First-principles data

HSE run on amorphous InGaZnO₄ with one O atom replaced by N, on the oxygen site formerly bound to gallium at 1.85 Å, zinc at 2.05 Å and indium at 2.16 and 2.55 Å (remark: a learned potential made the glass; not checked against measurements, and a related check on crystals missed; a single hole may be bound too weakly; one site in one model) finished: effective correlation energy U = 0.03 eV
HISS run on hydrogen interstitial close to the amorphous SiO₂/amorphous InGaZnO₄ interface, 6.0 Å from interface 2 in a-SiO₂, bonded to 1 O for q = +1 and to 1 Si for q = -1 (remark: one site in one model; its depth differs with its charge; the same calculation in HSE06 missed its lab check) finished: effective correlation energy U (charge 0) = -3.01 eV
HISS run on V_N near the interfaces of Si₃N₄ on polar-terminated Al₀.₂₅Ga₀.₇₅N, 4.0 Å into amorphous Si₃N₄ from interface 2 (N face, (000-1), of Al₀.₂₅Ga₀.₇₅N), site bonded to 3 Si (remark: one site in one model; the defect moves or rebonds away from this site; the same calculation in HSE06 missed its lab check) finished: effective correlation energy U (charge 0) = -1.10 eV
HISS run on a-In-Ga-Zn-O (In:Ga:Zn = 1:3:6) containing an O_i defect, site optimized at q = 0 to a peroxide unit, with Zn neighbors 1.96 and 1.98 Å from one O and 2.01 and 2.07 Å from the other (remark: a learned potential made the glass; not checked against measurements, and a related check on crystals missed; a single hole may be bound too weakly; one site in one model; includes a lasting rearrangement of the glass) finished: effective correlation energy U = -0.61 eV
TASK run on HfO2/SiO2 on Si(110), Si dangling bond (backed by three Si, a centre of the Pb family) near the interface, 0.9 Å into the Si from interface 4, the lower (110) face of Si against SiO2 (remark: one site in one model; the same calculation in HSE06 failed its lab check) finished: effective correlation energy U (charge 0) = 0.93 eV
r²SCAN run on interstitial H near the interface of SiO₂ with the polar 4H-SiC faces, (0001) and (000-1), 4.6 Å into the 4H-SiC from interface 1, the Si face, (0001), of 4H-SiC against SiO2, bonded to 1 C + 1 Si at charge +1, bonded to 3 Si at charge -1 (remark: one site in one model; its depth differs with its charge; the same calculation in HSE06 missed its lab check) finished: effective correlation energy U (charge 0) = -0.91 eV
r²SCAN run on N_O defect in a-In-Ga-Zn-O with a cation ratio of In:Ga:Zn = 1:3:2, fourfold-coordinated O site, originally 1.85 Å from Ga, 2.06 and 2.12 Å from two In, 2.47 Å from Zn (remark: a learned potential made the glass; not checked against measurements, and a related check on crystals missed; a single hole may be bound too weakly; one site in one model) finished: effective correlation energy U = 0.92 eV
r²SCAN run on O interstitial in amorphous In-Ga-O (In:Ga = 1:5), site whose q = 0 relaxed structure is a peroxide, cation distances 1.97 Å (Ga) and 2.01 Å (Ga) for one O, 1.95 Å (Ga) and 2.23 Å (In) for the other (remark: a learned potential made the glass; not checked against measurements, and a related check on crystals missed; a single hole may be bound too weakly; one site in one model) finished: effective correlation energy U = -0.81 eV
r²SCAN run on hydrogen interstitial close to the amorphous HfO₂/amorphous In₃GaZn₂O₈ interface, amorphous In₃GaZn₂O₈ layer, 3.0 Å away from interface 1, bonded to 1 oxygen when the charge is +1, and to 1 gallium and 1 indium when it is -1 (remark: one site in one model; the same calculation in HSE06 missed its lab check) finished: effective correlation energy U (charge 0) = -3.50 eV
r²SCAN run on a-In-Ga-Zn-O (In:Ga:Zn = 2:1:1) containing an O_i defect, site that at defect charge 0 hosts a peroxo group, with three O–In bonds of 2.25, 2.27 and 2.28 Å from one O and two of 2.15 and 2.59 Å from the other (remark: a learned potential made the glass; not checked against measurements, and a related check on crystals missed; a single hole may be bound too weakly; one site in one model; a lower form of another sort isn't counted) finished: effective correlation energy U = -0.29 eV
r²SCAN run on a-In-Ga-Zn-O (In:Ga:Zn = 2:3:1) containing an O_i defect, at a site where it rests at charge 0 as a peroxide ion, with O bonded to Ga at 1.93 Å, In at 2.18 Å, In at 2.41 Å, and O bonded to Ga at 2.04 Å, Ga at 2.25 Å (remark: a learned potential made the glass; not checked against measurements, and a related check on crystals missed; a single hole may be bound too weakly; one site in one model) finished: effective correlation energy U = -0.19 eV
HISS run on unsaturated bond on a Ge atom bonded to three other Ge atoms, close to the interface of HfO₂ on Ge(001), 0.4 Å into the germanium from its upper (001) interface with HfO₂ (interface 1) (remark: one site in one model; a nearby site is lower; a lower state of another sort isn't counted; the same calculation in HSE06 failed its lab check on Si and SiC) finished: effective correlation energy U (charge 0) = 0.45 eV
HSE06 (relaxed in HSE06) run on a-In-Ga-Zn-O (In:Ga:Zn = 2:1:2) containing an O_i defect, at a site where it rests at charge 0 as a peroxide ion, with O bonded to Ga at 2.12 Å, In at 2.23 Å, and O bonded to Ga at 1.94 Å, Zn at 1.97 Å (remark: a learned potential made the glass; not checked against measurements, and a related check on crystals missed; one site in one model; the glass itself moved as HSE06 relaxed it) finished: effective correlation energy U = -0.83 eV
TASK run on threefold-coordinated Si atom bonded to two N and one O, close to the Si₂N₂O/Si(001) interface, a-Si₂N₂O side of interface 2, d = 3.4 Å (remark: one site in one model; the same calculation in HSE06 missed its lab check) finished: effective correlation energy U (charge 0) = -0.20 eV
HSE run on N_O defect in a-In-Zn-O (In/Zn = 2/1), O site originally coordinated by Zn (2.09 Å) and three In (2.15, 2.17 and 2.21 Å) (remark: a learned potential made the glass; not checked against measurements, and a related check on crystals missed; a single hole may be bound too weakly; one site in one model) finished: effective correlation energy U = -0.38 eV
HISS run on vacant O site near the interface of the Hf₀.₅Zr₀.₅O₂/SiO₂ stack on the (001) face of Si, 4.7 Å into the amorphous Hf0.5Zr0.5O2 from interface 3, the second interface of SiO2 with Hf0.5Zr0.5O2, at a site bonded to 2 Hf + 1 Zr (remark: one site in one model; includes a wider rearrangement of the stack; not converged with the cell's size; a lower structure may be missing; the same calculation in HSE06 missed its lab check) finished: effective correlation energy U (charge +1) = -0.62 eV
HSE06 (relaxed in HSE06) run on a-In-Ga-Zn-O (In:Ga:Zn = 4:2:3) containing an O_i defect, site with a peroxide configuration at q = 0, O–Ga = 1.92 Å and O–Zn = 2.08 Å on one O, O–Zn = 1.94 and 1.99 Å on the other (remark: a learned potential made the glass; not checked against measurements, and a related check on crystals missed; one site in one model) finished: effective correlation energy U = -0.82 eV
HISS run on O vacancy close to the interface between Al₂O₃ and 4H-SiC(0001), 1.8 Å into amorphous Al₂O₃ from interface 2 (C face, (000-1), of 4H-SiC), site bonded to 3 Al (remark: one site in one model; the same calculation in HSE06 missed its lab check) finished: effective correlation energy U (charge 0) = 1.06 eV
TASK run on an O vacancy near the interface of Al2O3 on Si(001), 6.7 Å into the amorphous Al2O3 from interface 1, the upper (001) face of Si against Al2O3, at a site bonded to 3 Al (remark: one site in one model; includes a wider rearrangement of the stack; not converged with the cell's size; a lower structure may be missing; the same calculation in HSE06 missed its lab check) finished: effective correlation energy U (charge +1) = 0.10 eV
TASK run on interstitial H near the interface of amorphous Al2O3 on amorphous In3GaZn2O8, 0.5 Å into the amorphous In3GaZn2O8 from interface 1, bonded to 1 O at charge +1, bonded to 1 Ga + 1 Zn at charge -1 (remark: one site in one model; the same calculation in HSE06 missed its lab check) finished: effective correlation energy U (charge 0) = -3.97 eV
TASK run on oxygen vacancy (V_O) close to the interface between amorphous Al₂O₃ and amorphous InGaZn₄O₇, site with 2 Al and 1 Zn neighbors in amorphous Al₂O₃, 0.7 Å away from interface 1 (remark: one site in one model; includes a wider rearrangement of the stack; not converged with the cell's size; a lower structure may be missing; the same calculation in HSE06 missed its lab check) finished: effective correlation energy U (charge +1) = -1.28 eV
r²SCAN run on H_i near the pseudomorphic Si₀.₅Ge₀.₅/Si(001) interface, depth 8.1 Å in Si₀.₅Ge₀.₅ from interface 1, 1 Ge + 1 Si neighbours for q = +1, 1 Si for q = -1 (remark: one site in one model; the same calculation in HSE06 missed its lab check) finished: effective correlation energy U (charge 0) = -0.49 eV
r²SCAN run on N-vacancy defect near the interface between Al₂O₃ and GaN(0001), in GaN, 3.5 Å from interface 2 (GaN (000-1), N face, against Al₂O₃), 4 Ga neighbours (remark: one site in one model; not converged with the cell's size; the same calculation in HSE06 missed its lab check) finished: effective correlation energy U (charge +2) = -0.07 eV
HISS run on a Si vacancy near the interface of SiO2 on Si(110), 8.6 Å into the Si from interface 1, at a site bonded to 4 Si (remark: one site in one model; the same calculation in HSE06 missed its lab check) finished: effective correlation energy U (charge +1) = 0.37 eV, effective correlation energy U (charge 0) = 0.58 eV, effective correlation energy U (charge -1) = 0.31 eV